Compound, Symmetry, System, Theory, Remark, Result
bare (100) face of TiN, -, "surface Ti atom (bonded to 5 N, and to S of the adsorbate; 0.1 Å below the adsorbate-free surface's top heavy atom) beside intact adsorbed MeSH, coverage = 0.86/nm2", PBEsol ΔSCF on r2SCAN+rVV10 geometries, "its lab check passed, but had no case like this", ΔBE(Ti 2p3/2) vs. the substrate peak 0.05 eV
rearranged F-containing amorphous SiO₂ after replacement of 4.1 O/nm² with 2 F each, -, surface unit cell of 1.45 nm², rev-vdW-DF2//r2SCAN+rVV10, "a rebuilt layer, which a real surface needn't reach; one patch of a glass that a learned potential made", "vacuum-level shift ΔE_vac from the unmodified surface, with the slab-interior potential as reference 0.10 eV"
a free-standing (111) film of 3 cation layers cut from monoclinic (P21/c) HfO2, -, with 4 × (O replaced by 2 F) on each face per 49 Å² cell, r2SCAN+rVV10, not checked against measurements, "cation interlayer distance d_1,2, counted from the surface and averaged over the two sides of the slab 2.820 Å"
β-N₄Si₃, -, "Pd(Si), μ_tot(q = -1) = 3 μB, μ_tot(q = -2) = 2 μB", HISS, the spin is unsure; such values missed their lab check, "vertical optical emission energy, conduction band to defect, charge -1 before capture 2.92 eV; vertical optical ionization energy, electron to the conduction band, initial charge state -2 4.39 eV; photon energy of vertical emission on hole capture at charge -2, if radiative 2.23 eV; vertical valence-band-to-defect transition energy, initial charge -1 3.71 eV"
gaseous Si(OMe)3(StBu), -, name: (tert-butanethiolato)trimethoxysilane, binary-encounter-Bethe (BEB) theory on Hartree-Fock orbitals with an ωB97M-V threshold, not checked against measurements, total electron ionization (EI) cross-section maximum 28.7 Å²; peak position of the electron-impact ionization cross section 78 eV
elementary step MoO₂I₂* + * → MoO₂I* + I* on Mo₃Si(110) with Si termination, -, -, rev-vdW-DF2, this method puts whole depositions too far uphill, "energy change of the surface reaction, each species adsorbed on its own 0.09 eV"
rhombohedral Al₂O₃, R3̄c, "corundum structure, under hydrostatic tension", r2SCAN, -, triaxial modulus 3B (three times the bulk modulus) 776 GPa
low-density amorphous InGaZnO₄ (5.24 g/cm³), -, "In atom (neighbours O at 2.08, 2.09, 2.10, 2.16 and 2.34 Å; nearest metal Ga at 2.99 Å; 2.96 Å from the defect) at an O vacancy holding two H (charge +1; as two H on metals; the missing O was bonded to 2 Ga and 2 Zn; nearest metals Ga at 1.8 Å, Zn at 2.1 Å, Ga at 2.7 Å, Zn at 3.0 Å and Zn at 3.6 Å)", r2SCAN, a learned potential made the glass; the structure isn't a minimum in HSE06; this form is never the stable one in HSE06, integrated s spin density within the atom's PAW sphere -0.002 electrons; atomic p spin population (PAW sphere) -0.002 electrons; d component of the site-projected spin magnetisation (PAW sphere) 0.000 electrons
monoclinic Ga₂O₃, -, "As(O), 3-fold Ga-coordinated O site, mean distance 1.91 Å, total magnetic moment 0 μB for q = +3 and 1 μB for q = +2, metastable configuration for q = +3", DD-r2SCAN, it has rearranged away from the named sites; a lower electronic state was found; one charge is never the lowest (negative U); such values missed their lab check, "vertical optical emission energy, conduction band to defect, charge +3 before capture 0.40 eV; vertical optical ionization energy, electron to the conduction band, initial charge state +2 4.52 eV"
"Si0.5Ge0.5(100)-(2×1), with one H on each dimer atom", -, "reaction Si-H* + HfCl4 → Si-Cl* + HfHCl3, 1.22 nm² cell", ωB97M-V//r2SCAN+rVV10, r2SCAN+rVV10 missed its lab check on barriers; one random arrangement of the alloy, Ea from the adsorbed state 1.24 eV; transition-state energy referenced to the reactants at infinite separation 0.61 eV
pristine iridium (111) substrate, -, "F atom (in F5Mo; bonded to Mo, and to Ir of the surface; one of 2 alike) of the adsorbed product of the step MoF6 → MoF5* + F*, coverage = 0.98/nm2", RPBE ΔSCF on r2SCAN+rVV10 geometries, not checked against measurements; the product may have lower forms, F 1s XPS chemical shift referenced to F bonded to Mo in the free MoF₆ molecule after addition of the adsorbate-free surface's work function -4.51 eV
Ru(0001) surface covered by a quarter monolayer of oxygen on hcp sites in a (2×2) pattern, -, "reaction BuSH → SBu* + H* (by S-H scission, with the H going to the surface's O; BuSH = butanethiol), 1.01 nm² surface unit cell", r2SCAN+rVV10, this method missed its lab check on barriers, Ea from the adsorbed state 0.52 eV; transition-state energy referenced to the reactants at infinite separation -1.38 eV
the Cu vacancy on Al/Cu-terminated C2/m CuAl(20-1), -, "ideal cut, cell with β = 125°", RPBE, "not checked against measurements; a lower form of the defect may exist; another, rearranged cut of this plane is lower; this ideal face wouldn't be stable in equilibrium", "E_form^eff (T = 300 °C, vs. bulk crystal at exact stoichiometry) 0.25 eV"
CH₃C(CH)C(CH₂)CH₃(a) → CH₃C(C)C(CH₂)CH₃(a) + H(a) on the (110) face of CsCl-prototype RuSi terminated by both Ru and Si, -, -, optB88-vdW//rev-vdW-DF2, not checked against measurements, "energy change of the surface reaction, each species adsorbed on its own 0.17 eV"
hydrogen-free a-SiOC containing 9 at.% carbon (Si₄₂C₁₀O₆₄ cell), -, "reaction Si-O + H2 → Si-H + H-O of one molecule with one Si-O bond, single typical site: bond length 1.61 Å, Si under attack with 4 O neighbors, departing O with 2 Si neighbors and a bond angle of 129°", r2SCAN+rVV10, the glass is a bond-switching model; the attacked bond doesn't fully break, ZPE correction to the TS energy (relative to the gas-phase molecule and the empty glass) 0.13 eV; zero-point energy correction to the reaction energy (relative to the free gas and the empty glass) 0.26 eV
"amorphous multicomponent oxide with In, Ga and Zn cations in a mole ratio of 1:2:1", -, "Ga atom (bonded to 5 O; 3.65 Å from the defect) at an O vacancy holding one H (charge -1; as H on metal; the missing O was bonded to 1 In, 2 Ga and 1 Zn; nearest metals Ga at 1.6 Å, In at 1.8 Å, Ga at 2.1 Å, Zn at 2.6 Å and Zn at 3.6 Å)", HSE06 on r2SCAN geometries, "such values missed their lab check; a learned potential made the glass; metals trap two of the electrons, and in HSE06 such forms are almost never as stable as charge +1", ⁷¹Ga quadrupole coupling constant (C_Q) 27.4 MHz
surface-bound BH on the (321) facet of molybdenum, -, 1.11 nm² surface supercell, rev-vdW-DF2, -, "average formation energy per adsorbate with respect to BH₃ and H₂ gases, 0.9 adsorbates/nm² -2.09 eV; average formation energy per adsorbate with respect to BH₃ and H₂ gases, 2.7 adsorbates/nm² -2.09 eV; average formation energy per adsorbate with respect to BH₃ and H₂ gases, 5.4 adsorbates/nm² -2.07 eV; average formation energy per adsorbate with respect to BH₃ and H₂ gases, 8.1 adsorbates/nm² -1.99 eV; average formation energy per adsorbate with respect to BH₃ and H₂ gases, 10.8 adsorbates/nm² -1.96 eV; average formation energy per adsorbate with respect to BH₃ and H₂ gases, 13.5 adsorbates/nm² -1.92 eV"
bare (110) face of RuAl, -, "C atom (in C11H22HfN3; bonded to 2 C and Hf, and to Al and Ru of the surface) of reacted HfCp(NMe2)3 (split into C11H22HfN3 (on Al and Ru) and H (on Ru)), coverage = 1.00/nm2", PBEsol ΔSCF on r2SCAN+rVV10 geometries, not checked against measurements; other products may be lower, "core-level C 1s binding-energy shift (relative to C bonded to H, 2 C and Hf in gaseous HfCp(NMe2)3, after adding the adsorbate-free surface's work function) -1.24 eV"
the gas-phase ion-pair formation e⁻ + BCl3(py) → BCl3⁻ + pyridine⁺ + e⁻, -, py: pyridine, PBE0-D3(BJ)//ωB97X-D3(BJ), not checked against measurements, "Eth (thermochemical, 0 K) 9.52 eV"
organosilicate glass (SiCOH) with two methyl groups to three Si (modelled as Si27C18O45H54), -, "reaction Si-CH3 + H2S → Si-SH + CH4 of one molecule with one Si-CH3 bond, at one 1.84 Å bond picked for a low transition state, with the attacked Si bonded to 3 O and 1 C, and the leaving C to 3 H and 1 Si at angles of 109°, 112° and 112° to the bond", r2SCAN+rVV10, this method missed its lab check on reaction energies; the glass is a bond-switching model, "ΔE_rxn (vs. free molecule + empty glass, by-product removed to the gas phase, negative = favourable) -0.73 eV"
cubic AsGa, F4̄3m, "substitutional Se on the As site at the (111) extrinsic stacking fault, charge state +1", PBEsol on rescaled r2SCAN geometries (VASP), not checked against measurements; uncertain by about 0.005 eV from the potential step across the fault, "dopant segregation energy at the site closest to the fault plane, taken from the side of the polar fault with the lower dopant energy, negative values meaning segregation is favored -0.004 eV; dopant segregation energy at the most favorable site near the fault, taken from the side of the polar fault with the lower dopant energy, negative values meaning segregation is favored -0.025 eV"
H atom in an interstitial position near the boundary between monoclinic HfO₂(001) and amorphous SiO₂, -, "1.5 Å from interface 1 in a-SiO₂, bonded to 1 O for q = +1 and to 1 Hf + 1 Si for q = -1", r2SCAN, one site in one model; shallow levels aren't counted, favoured charge state with the Fermi level at the valence band edge of monoclinic HfO₂ 1 e; stable charge state at EF = E_CBM of monoclinic HfO₂ -1 e
antipolar orthorhombic (Pbca) ZrO2, -, "clamped to the polar phase's (111) plane at -3% biaxial strain, in its own lowest orientation", r2SCAN, not checked against measurements, shortest cell edge in the pseudocubic setting 5.007 Å; intermediate pseudocubic lattice parameter 5.038 Å; longest pseudocubic lattice constant 5.213 Å
gas-phase dissociative ionization e⁻ + TaMeCl4 → TaCl4⁺ + CH3 + 2 e⁻, -, -, PBE0-D3(BJ)//ωB97X-D3(BJ), not checked against measurements, "Eth (thermochemical, 0 K) 9.45 eV"
the gas-phase ion-pair formation e⁻ + BMeI → BMe⁺ + I⁻ + e⁻, -, -, PBE0-D3(BJ)//ωB97X-D3(BJ), not checked against measurements, "Eth (thermochemical, 0 K) 8.37 eV"
CoSi2, Fm-3m, "free-standing 0.62 nm diameter [110] nanowire, 9 atoms per repeat, as Co3Si6", r2SCAN, "magnetic here, unlike the bulk, perhaps spuriously; functionals differ widely on its moments; another spin state competes", "largest atomic moment, m_max 0.80 μ_B; minimum local magnetic moment (negative if antiparallel to the largest) -0.01 μ_B; Σμ_i over all atoms in the 9-atom cell 1.81 μ_B"
vacant N site near the interface of Si₃N₄ on both polar faces of GaN, -, "3.9 Å into the GaN from interface 1, the Ga face, (0001), of GaN against Si3N4, total charge +2, reaction: H in the N vacancy → the vacancy + H on a nearby anion", r2SCAN + harmonic transition-state theory, one path at one site in one model; a higher saddle may be missing; only H's modes are counted; no tunnelling; not checked against measurements, kH/kD for the forward reaction at 125 °C 1.3; kH/kD for the forward reaction at 400 °C 1.4
gaseous Al(OMe)2, -, name: dimethoxoaluminium, ωB97M-V//ωB97X-D3(BJ), -, contribution of aluminum 3s atomic orbitals to the molecular orbital holding the excess electron in the relaxed anion 51 %; contribution of aluminum 3p atomic orbitals to the molecular orbital holding the excess electron in the relaxed anion 27 %; contribution of oxygen 2p atomic orbitals to the molecular orbital holding the excess electron in the relaxed anion 10 %; portion of the geometry-optimised anion's extra-electron orbital falling outside the shells occupied in the free atoms 6 %; root-mean-square radius of the excess electron's orbital at the optimized anion geometry 1.9 Å
rutile TiO₂, -, "(101) film strained 50% of the way to the lattice of SnO2, space group P1, the ideal rutile cell's axes", r2SCAN+rVV10, this method missed its lab check; its symmetry isn't settled; r2SCAN+rVV10 missed a lab check of how strain shifts anatase's soft mode; undoped rutile TiO2 comes out much too soft, polar soft-mode frequency ωSM along a 88 cm⁻¹; polar soft-mode frequency ωSM along b 81 cm⁻¹; soft-mode frequency along the c axis 88 cm⁻¹; ratio of the soft-mode dielectric strength to the ionic permittivity along a 0.58; proportion of the ionic dielectric response along b arising from the soft phonon 0.16; relative contribution of the soft mode to the lattice dielectric constant along c 0.62
Si-I, -, "Reᵢ, charge -1, spin 1, about Td symmetry, nucleus: Si with 4 Si at 2.35 to 2.38 Å and 1 Re at 2.71 Å, 2.71 Å from the atom with the most spin, mean of 6 alike", DD-PBE0 on HSE06 geometries, "sensitive to the k-mesh; rough, as it's sensitive to the k-mesh; the isotropic part lacks core polarization", isotropic HFCC of ²⁹Si 8.30 MHz; b(²⁹Si) (A∥ = a + 2b) -0.33 MHz
B2 AlNi, Pm3̄m, Y(Al), RPBE, not checked against measurements, "defect relaxation volume 15.6 Å3; strain derivative of the formation energy under tensile biaxial strain in the (001) plane -100 meV/%; dE_f/dε (uniaxial stress ∥ [100], tensile ε > 0) -30 meV/%"
gas-phase reaction TaCl4(NHiPr) → TaHCl4 + HN=CMe2, -, -, PBE0-D3(BJ), -, imaginary frequency of the transition state (absolute value) 318 cm⁻¹; d(C-H) of the breaking bond in the transition state 1.836 Å; d(Ta-N) of the breaking bond in the transition state 2.200 Å; forming Ta-H bond length in the transition state 1.815 Å